First-principles data

1. hexagonal Sr2Zn2Sb2O (space group P63/mmc), p-type conduction: HSE06 with spin–orbit coupling Seebeck coefficient at 900 K and a carrier concentration of 1e+18 cm⁻³ 460 μV K⁻¹, Seebeck coefficient at 900 K and a carrier concentration of 1e+19 cm⁻³ 289 μV K⁻¹, Seebeck coefficient at 900 K and a carrier concentration of 1e+20 cm⁻³ 130 μV K⁻¹
2. orthorhombic CaFeOSe (space group Pnma): DFT-r2SCAN vibrational Helmholtz free energy at 50 K 42 meV per atom, vibrational Helmholtz free energy at 100 K 39 meV per atom, vibrational Helmholtz free energy at 200 K 23 meV per atom, vibrational Helmholtz free energy at 298 K -3 meV per atom, vibrational Helmholtz free energy at 600 K -122 meV per atom, vibrational Helmholtz free energy at 1000 K -338 meV per atom
3. tetragonal barium gadolinium scandium oxide BaGd2Sc2O7 (space group P42/mnm): DFT-HSE06 electronic contribution to the dielectric constant 4.08, index of refraction (n) 2.02, optical anisotropy Δn 0.004, below-gap reflectance 0.114, α_e 20.1 Å³ per formula unit
4. orthorhombic CsPO2F2 (space group Pnma): DFT-r2SCAN (remark: without LO-TO splitting) highest phonon wavenumber at q = 0 (without LO–TO splitting) 1317 cm⁻¹
5. Ag2GaAlSe4 (space group I-4): r2SCAN+rVV10 cell volume per atom 24.4 Å³ per atom
6. monoclinic zirconium palladium arsenide Zr3Pd4As4 (space group Pm): r2SCAN with spin–orbit coupling (remark: The undoped crystal's own electrons and holes change the coefficient by 10 μV/K or more up to 10²⁰ per cm³ at 300 K, up to 10²¹ at 600 K and up to 10²¹ at 900 K, and the second set's often at heavier doping and lower temperature too. Those values, of which some even have their sign reversed, hang on the overlap, and on giving electrons and holes the same relaxation time. r2SCAN can close a real gap. HSE06 gives these bands no gap) carrier concentration n = p in the undoped material at room temperature 2.9e+20 per cm³, carrier concentration n = p in the undoped material at 600 K 3.5e+20 per cm³, carrier concentration n = p in the undoped material at 900 K 4.7e+20 per cm³
7. La3ScO6 (space group R-3), electrons: r2SCAN with spin–orbit coupling Seebeck coefficient at 600 K and a carrier concentration of 1e+18 cm⁻³ -672 μV K⁻¹, Seebeck coefficient at 600 K and a carrier concentration of 1e+19 cm⁻³ -475 μV K⁻¹, Seebeck coefficient at 600 K and a carrier concentration of 1e+20 cm⁻³ -293 μV K⁻¹, Seebeck coefficient at 600 K and a carrier concentration of 1e+21 cm⁻³ -160 μV K⁻¹
8. orthorhombic In2W3O12: DFT-r2SCAN Frohlich constant for electrons 8.37, average energy of the polar longitudinal-optic modes 50 meV